Gd-substituted Ga0.75Sc0.25N in the rocksalt structure (Gd cation-site fraction 12.5%), 0 GPa, Ga30Sc12Gd6N48 quasirandom supercell, single configuration
functional: r²SCAN+rVV10
remark: not checked against measurements
lattice constant a: 4.445 Å

tantalum silicide Ta2Si (space group I4/mcm)
functional: r2SCAN
a: 6.166 Å
c: 5.0513 Å
observed: a = 6.157, c = 5.039 Å (Al2Cu type, tetragonal)

Sn-substituted anatase TiO2 (2 Sn on Ti sites per 8 formula units), single SQS, zero stress, space group C2/m, ideal anatase axes with a ≤ b
functional: LDA
remark: not checked against measurements
a: 3.770 Å
lattice constant b: 3.794 Å
c: 9.809 Å
V_cell/Z: 35.07 Å^3

wurtzite Al0.67Sc0.33N with Be on 2.08% of the cation sites and O on 2.08% of the anion sites, 0 GPa, Al31Sc16BeN47O quasirandom supercell, single configuration
functional: r²SCAN+rVV10
remark: not checked against measurements
lattice constant a: 3.260 Å
lattice parameter c: 4.984 Å

co-substituted layered hexagonal AlN (no buckling allowed) with Mg at a cation fraction of 8.33% and O at an anion fraction of 8.33%, 0 GPa, Al44Mg4N44O4 quasirandom supercell, single configuration
functional: LDA
remark: not checked against measurements
lattice constant a: 3.290 Å
lattice parameter c: 4.116 Å

B-doped wurtzite AlN with B on 20.8% of cation sites, 0 GPa, Al38B10N48 quasirandom supercell, single configuration
functional: r2SCAN
remark: not checked against measurements
lattice constant a: 2.999 Å
lattice parameter c: 4.817 Å

aluminum-substituted HfO2 in the polar oIII phase (Pca2_1, 12.5 cat.% dopant aggregated on neighboring cation sites, compensated by V_O on 3.12% of the O sublattice), Hf28Al4O62 supercell, zero stress
functional: r²SCAN+rVV10
remark: not checked against measurements
lattice constant a: 5.229 Å
b: 4.973 Å
lattice parameter c: 5.023 Å

perovskite modification of CaHfO3, epitaxial (111) film, 0% in-plane biaxial strain, P21/c symmetry, axes a_pc ≤ b_pc ≤ c_pc
functional: PBEsol
remark: not checked against measurements
a: 3.956 Å
lattice constant b: 3.998 Å
c: 3.998 Å
V_cell/Z: 63.21 Å^3
average M–X–M angle between connected octahedra: 146.1 °
largest deviation of α, β or γ from 90°: 0.7 °

Sc-doped wurtzite GaN with Sc on 41.7% of cation sites, (0001) film, in-plane biaxial strain -3%, a single quasi-random Ga28Sc20N48 configuration
functional: LDA
remark: not checked against measurements
lattice constant a: 3.204 Å
lattice parameter c: 5.310 Å

rutile-type TiO2 with 1 Be and 1 W substituted on the Ti sublattice per 8-formula-unit cell, most stable ordering identified (P1), optimized at zero stress, undistorted rutile axes labeled so that a ≤ b
functional: r²SCAN+rVV10
remark: not checked against measurements; the rutile cell is partly reconstructed
a: 4.593 Å
lattice constant b: 4.677 Å
c: 2.928 Å
V_cell/Z: 31.45 Å^3
largest deviation of α, β or γ from 90°: 0.7 °

NaCl-type Al0.75Sc0.25N with 8.33% Zn and 8.33% Si substitution on the cation sublattice, 0 GPa, Al28Sc12Si4Zn4N48 quasirandom supercell, single configuration
functional: r²SCAN+rVV10
remark: not checked against measurements
lattice constant a: 4.180 Å

Pca2₁ HfO2 with 18.8% Y on cation sites, compensated by vacancies on 4.69% of O sites, 0 GPa, Hf26Y6O61 quasirandom supercell, single configuration
functional: HSE06
remark: not checked against measurements; the polar phase is strongly distorted
lattice constant a: 5.219 Å
b: 5.108 Å
lattice parameter c: 5.132 Å